Computed values

[DFT-HSE06] Cu2Ge2Te3 (R-3m): enthalpy of formation = -0.07 eV/atom
[ensemble Monte Carlo (on r2SCAN's valleys corrected by HSE06)] CdZnInSbTe2 (Cc), bands: hse06, direction: fastest, kelvin: 300, field: 100, length: 50: average electron velocity over the first 50 nm at 100 kV/cm = 4.95 10⁷ cm/s, Monte Carlo electron mobility along the field = 2800 cm² V⁻¹ s⁻¹
[HSE06+D3] SbOCl2 (Cm): theoretical VBM–CBM gap = 2.14 eV
[Boltzmann equation in r2SCAN, with As's mass set to 31] CsRb4GeAs3 (Pnma), temperature: 300, mass of: As, mass: 31.0: wave-like tunneling fraction of the lattice thermal conductivity at 300 K from the Boltzmann transport equation in r2SCAN with the mass of one element altered = 30.62 %, r2SCAN BTE 4ph share of heat-carrying phonon scattering at T = 300 K with mass substitution on one element = 14.3 %, phonon MFP at 50% κL accumulation at 300 K from the r2SCAN BTE with the atomic mass of one element modified = 13.9 nm, r2SCAN phonon thermal conductivity in the a direction at 300 K from Boltzmann transport theory with one element's mass artificially altered = 0.31 W m-1 K-1, κL along b at 300 K (r2SCAN, phonon BTE, modified mass for one element) = 0.53 W m-1 K-1, lattice thermal conductivity along the c axis at 300 K (BTE, r2SCAN, one element's mass modified) = 0.41 W m-1 K-1